First-principles data

compound; space group; case; theory; result; experimental value
iridium; P6_3/mmc; -; DFT (PBEsol); "crystallographic density D_x 22.62 g/cm³; average nearest-neighbor distance 2.712 Å; a 2.713 Å; unit-cell parameter c 8.853 Å; average distance from the Ir site to its 12 nearest neighbors 2.713 Å"; Ir (native iridium, Fm-3m): density 22.65 g/cm³
Sc2Hf3C4P; R3m; -; DFT (PBEsol); "crystallographic density D_x 8.796 g/cm³; average nearest-neighbor distance 2.309 Å; a 3.301 Å; unit-cell parameter c 42.28 Å; average distance from the P site to its 6 nearest neighbors 2.626 Å"; -
LaLiOS; P4/nmm; -; DFT (PBE); "crystallographic density D_x 4.539 g/cm³; average nearest-neighbor distance 2.413 Å; a 4.021 Å; unit-cell parameter c 8.775 Å; average distance from the Li site to its 4 nearest neighbors 2.457 Å"; -
TiWCo4; F-43m; uniaxial strain ∥ [110]: -3%; DFT (PBE); "crystallographic density D_x 10.84 g/cm³; average nearest-neighbor distance 2.429 Å; distance from titanium to the closest atom in its first coordination shell 2.687 Å; longest Ti–neighbour distance in the first coordination sphere 2.873 Å; ⟨ε_⊥⟩ 0.932 %"; -